Calculated properties

r²SCAN+rVV10 on rev-vdW-DF2 geometries predicts that an ordered monolayer of the phosphonic acid C6H7O3P (R-PO(OH)2 → RPO3* + H2, R = phenyl) on clean nickel (111) surface (3.85 × 10¹⁴ molecules/cm², 2 per cell) (remark: not checked against measurements; uncertain by about 0.2 μB) has a coating-induced spin moment change of the ferromagnetic slab of 0.2 μB per molecule. BEEF-vdW on rev-vdW-DF2 geometries predicts that an ordered monolayer of the phosphonic acid C6H6F9O3P (R-PO(OH)2 → RPO3H* + ½ H2, R = 1H,1H,2H,2H-perfluorohexyl) on clean cobalt (0001) surface (2.72 × 10¹⁴ molecules/cm², 1 per cell) (remark: not checked against measurements; uncertain by about 0.2 μB) has a coating-induced spin moment change of the ferromagnetic slab of 0.1 μB per molecule.